the B + Lu system (two neutral atoms in free space) (ΔE = E_pair − ΣE_atom, lowest electronic state identified) was studied in scalar-relativistic Hartree-Fock (remark: not checked against measurements), where its energy relative to the separated atoms at R = 1 Å equals 41.86 eV, its energy relative to the separated atoms at R = 1.1 Å equals 26.39 eV, its energy relative to the separated atoms at R = 1.2 Å equals 17.27 eV, its energy relative to the separated atoms at R = 1.3 Å equals 11.79 eV, its energy relative to the separated atoms at R = 1.4 Å equals 8.335 eV and its energy relative to the separated atoms at R = 1.5 Å equals 5.743 eV.
Within scalar-relativistic CCSD(T), an isolated pair of neutral Mg and La atoms (lowest electronic state found, relative to the separate atoms) (remark: not checked against measurements) is found to have an energy relative to the separated atoms at R = 2 Å of 4.953 eV, an energy relative to the separated atoms at R = 2.2 Å of 2.692 eV, an energy relative to the separated atoms at R = 2.6 Å of 0.569 eV and an energy relative to the separated atoms at R = 2.8 Å of 0.182 eV.
an isolated pair of neutral Y and Mo atoms (lowest electronic state found, relative to the separate atoms) was studied in scalar-relativistic CCSD(T) (remark: not checked against measurements; less sure, as one determinant describes the pair poorly), where its energy relative to the separated atoms at R = 2 Å equals -0.666 eV.
Within scalar-relativistic PBE0, an isolated pair of neutral Ar and Pd atoms (lowest electronic state found, relative to the separate atoms) (remark: not checked against measurements) is found to have an energy relative to the separated atoms at R = 0.25 Å of 8756.0 eV, an energy relative to the separated atoms at R = 0.3 Å of 5833.0 eV, an energy relative to the separated atoms at R = 0.35 Å of 4011.2 eV, an energy relative to the separated atoms at R = 0.4 Å of 2792.5 eV, an energy relative to the separated atoms at R = 0.45 Å of 2008.0 eV and an energy relative to the separated atoms at R = 0.5 Å of 1483.1 eV.
Within scalar-relativistic Hartree-Fock, the C + Ne system (two neutral atoms in free space) (ΔE = E_pair − ΣE_atom, lowest electronic state identified) (remark: not checked against measurements) is found to have an energy relative to the separated atoms at R = 0.07 Å of 7918.6 eV, an energy relative to the separated atoms at R = 0.1 Å of 4737.9 eV, an energy relative to the separated atoms at R = 0.125 Å of 3331.2 eV, an energy relative to the separated atoms at R = 0.15 Å of 2446.3 eV, an energy relative to the separated atoms at R = 0.2 Å of 1451.9 eV and an energy relative to the separated atoms at R = 0.25 Å of 953.6 eV.
Within scalar-relativistic PBE0, the Co + Te system (two neutral atoms in free space) (ΔE = E_pair − ΣE_atom, lowest electronic state identified) (remark: not checked against measurements) is found to have an energy relative to the separated atoms at R = 0.3 Å of 8714.8 eV, an energy relative to the separated atoms at R = 0.35 Å of 5877.8 eV, an energy relative to the separated atoms at R = 0.4 Å of 4109.6 eV, an energy relative to the separated atoms at R = 0.45 Å of 2955.4 eV, an energy relative to the separated atoms at R = 0.5 Å of 2115.2 eV and an energy relative to the separated atoms at R = 0.6 Å of 1129.6 eV.
Within scalar-relativistic CCSD(T), an isolated pair of neutral C and Rb atoms (lowest electronic state found, relative to the separate atoms) (remark: not checked against measurements) is found to have an energy relative to the separated atoms at R = 0.4 Å of 935.0 eV, an energy relative to the separated atoms at R = 0.45 Å of 677.8 eV, an energy relative to the separated atoms at R = 0.5 Å of 504.2 eV, an energy relative to the separated atoms at R = 0.6 Å of 298.6 eV, an energy relative to the separated atoms at R = 0.7 Å of 186.6 eV and an energy relative to the separated atoms at R = 0.8 Å of 117.2 eV.
Within scalar-relativistic CCSD(T), the Ar + Au system (two neutral atoms in free space) (ΔE = E_pair − ΣE_atom, lowest electronic state identified) (remark: not checked against measurements) is found to have an energy relative to the separated atoms at R = 0.45 Å of 2720.2 eV, an energy relative to the separated atoms at R = 0.5 Å of 1973.1 eV, an energy relative to the separated atoms at R = 0.6 Å of 1111.1 eV, an energy relative to the separated atoms at R = 0.7 Å of 658.2 eV, an energy relative to the separated atoms at R = 0.8 Å of 394.0 eV and an energy relative to the separated atoms at R = 0.9 Å of 240.9 eV.
Within scalar-relativistic LDA, an isolated pair of neutral W atoms (lowest electronic state found, relative to the separate atoms) (remark: not checked against measurements) is found to have an energy relative to the separated atoms at R = 0.45 Å of 7222.2 eV, an energy relative to the separated atoms at R = 0.5 Å of 5071.8 eV, an energy relative to the separated atoms at R = 0.6 Å of 2561.2 eV, an energy relative to the separated atoms at R = 0.7 Å of 1374.4 eV, an energy relative to the separated atoms at R = 0.8 Å of 771.4 eV and an energy relative to the separated atoms at R = 0.9 Å of 443.0 eV.
an isolated pair of neutral Mg and Cs atoms (lowest electronic state found, relative to the separate atoms) was studied in scalar-relativistic CCSD(T) (remark: not checked against measurements), where its energy relative to the separated atoms at R = 3 Å equals 0.798 eV, its energy relative to the separated atoms at R = 3.25 Å equals 0.408 eV, its energy relative to the separated atoms at R = 3.5 Å equals 0.178 eV and its energy relative to the separated atoms at R = 3.75 Å equals 0.052 eV.
Within scalar-relativistic r2SCAN, an isolated pair of neutral Al and Kr atoms (lowest electronic state found, relative to the separate atoms) (remark: not checked against measurements) is found to have an energy relative to the separated atoms at R = 1.8 Å of 5.596 eV, an energy relative to the separated atoms at R = 2 Å of 2.846 eV, an energy relative to the separated atoms at R = 2.2 Å of 1.482 eV, an energy relative to the separated atoms at R = 2.4 Å of 0.779 eV, an energy relative to the separated atoms at R = 2.6 Å of 0.405 eV and an energy relative to the separated atoms at R = 2.8 Å of 0.201 eV.
the B + Tl system (two neutral atoms in free space) (ΔE = E_pair − ΣE_atom, lowest electronic state identified) was studied in scalar-relativistic LDA (remark: not checked against measurements), where its energy relative to the separated atoms at R = 0.5 Å equals 670.7 eV, its energy relative to the separated atoms at R = 0.6 Å equals 385.8 eV and its energy relative to the separated atoms at R = 0.7 Å equals 225.5 eV.
the Ag + Lu system (two neutral atoms in free space) (ΔE = E_pair − ΣE_atom, lowest electronic state identified) was studied in scalar-relativistic PBE0 (remark: not checked against measurements), where its energy relative to the separated atoms at R = 0.9 Å equals 380.5 eV, its energy relative to the separated atoms at R = 1 Å equals 231.6 eV, its energy relative to the separated atoms at R = 1.1 Å equals 144.7 eV, its energy relative to the separated atoms at R = 1.2 Å equals 92.05 eV, its energy relative to the separated atoms at R = 1.3 Å equals 59.19 eV and its energy relative to the separated atoms at R = 1.4 Å equals 38.16 eV.
an isolated pair of neutral Sn and Re atoms (lowest electronic state found, relative to the separate atoms) was studied in scalar-relativistic PBE0 (remark: not checked against measurements), where its energy relative to the separated atoms at R = 0.9 Å equals 454.5 eV and its energy relative to the separated atoms at R = 1 Å equals 287.1 eV.
an isolated pair of neutral F and Ba atoms (lowest electronic state found, relative to the separate atoms) was studied in scalar-relativistic PBE0 (remark: not checked against measurements), where its energy relative to the separated atoms at R = 1.8 Å equals -4.651 eV.
an isolated pair of neutral Li and Na atoms (lowest electronic state found, relative to the separate atoms) was studied in scalar-relativistic LDA (remark: not checked against measurements), where its energy relative to the separated atoms at R = 0.05 Å equals 6910.4 eV, its energy relative to the separated atoms at R = 0.07 Å equals 4444.1 eV, its energy relative to the separated atoms at R = 0.1 Å equals 2682.8 eV, its energy relative to the separated atoms at R = 0.125 Å equals 1900.2 eV, its energy relative to the separated atoms at R = 0.15 Å equals 1401.8 eV and its energy relative to the separated atoms at R = 0.2 Å equals 828.3 eV.
an isolated pair of neutral B and Br atoms (lowest electronic state found, relative to the separate atoms) was studied in scalar-relativistic PBE0 (remark: not checked against measurements), where its energy relative to the separated atoms at R = 0.9 Å equals 57.80 eV, its energy relative to the separated atoms at R = 1 Å equals 35.15 eV, its energy relative to the separated atoms at R = 1.1 Å equals 20.13 eV, its energy relative to the separated atoms at R = 1.2 Å equals 10.37 eV, its energy relative to the separated atoms at R = 1.3 Å equals 4.153 eV and its energy relative to the separated atoms at R = 1.4 Å equals 0.281 eV.
Within scalar-relativistic ωB97M-V, an isolated pair of neutral O and Ag atoms (lowest electronic state found, relative to the separate atoms) (remark: not checked against measurements) is found to have an energy relative to the separated atoms at R = 1.1 Å of 30.28 eV, an energy relative to the separated atoms at R = 1.2 Å of 17.63 eV, an energy relative to the separated atoms at R = 1.3 Å of 9.735 eV, an energy relative to the separated atoms at R = 1.4 Å of 4.918 eV, an energy relative to the separated atoms at R = 1.5 Å of 1.907 eV and an energy relative to the separated atoms at R = 1.6 Å of 0.017 eV.
an isolated pair of neutral Ne and Os atoms (lowest electronic state found, relative to the separate atoms) was studied in scalar-relativistic LDA (remark: not checked against measurements; lacks spin-orbit coupling, which matters here), where its energy relative to the separated atoms at R = 1.5 Å equals 7.719 eV, its energy relative to the separated atoms at R = 1.6 Å equals 4.947 eV, its energy relative to the separated atoms at R = 1.8 Å equals 2.197 eV, its energy relative to the separated atoms at R = 2 Å equals 1.023 eV, its energy relative to the separated atoms at R = 2.2 Å equals 0.446 eV and its energy relative to the separated atoms at R = 2.4 Å equals 0.179 eV.
a system of two uncharged Cr atoms in free space (ΔE = E_pair − ΣE_atom, lowest electronic state identified) was studied in scalar-relativistic Hartree-Fock (remark: not checked against measurements), where its energy relative to the separated atoms at R = 1.8 Å equals 3.536 eV.
the H + Os system (two neutral atoms in free space) (ΔE = E_pair − ΣE_atom, lowest electronic state identified) was studied in scalar-relativistic r2SCAN (remark: not checked against measurements), where its energy relative to the separated atoms at R = 0.07 Å equals 8261.5 eV, its energy relative to the separated atoms at R = 0.1 Å equals 4704.3 eV, its energy relative to the separated atoms at R = 0.125 Å equals 3219.8 eV, its energy relative to the separated atoms at R = 0.15 Å equals 2304.2 eV, its energy relative to the separated atoms at R = 0.2 Å equals 1280.0 eV and its energy relative to the separated atoms at R = 0.25 Å equals 777.7 eV.
the As + Zr system (two neutral atoms in free space) (ΔE = E_pair − ΣE_atom, lowest electronic state identified) was studied in scalar-relativistic ωB97M-V (remark: not checked against measurements), where its energy relative to the separated atoms at R = 2.2 Å equals -2.734 eV.
an isolated pair of neutral Sr and Lu atoms (lowest electronic state found, relative to the separate atoms) was studied in scalar-relativistic PBE0 (remark: not checked against measurements), where its energy relative to the separated atoms at R = 0.8 Å equals 557.6 eV, its energy relative to the separated atoms at R = 0.9 Å equals 346.7 eV, its energy relative to the separated atoms at R = 1 Å equals 220.6 eV, its energy relative to the separated atoms at R = 1.1 Å equals 143.6 eV, its energy relative to the separated atoms at R = 1.2 Å equals 95.12 eV and its energy relative to the separated atoms at R = 1.3 Å equals 64.18 eV.
Within scalar-relativistic PBE0, an isolated pair of neutral Ca and Sr atoms (lowest electronic state found, relative to the separate atoms) (remark: not checked against measurements) is found to have an energy relative to the separated atoms at R = 0.6 Å of 794.3 eV, an energy relative to the separated atoms at R = 0.7 Å of 499.3 eV, an energy relative to the separated atoms at R = 0.8 Å of 323.5 eV, an energy relative to the separated atoms at R = 0.9 Å of 212.2 eV, an energy relative to the separated atoms at R = 1 Å of 141.3 eV and an energy relative to the separated atoms at R = 1.1 Å of 97.30 eV.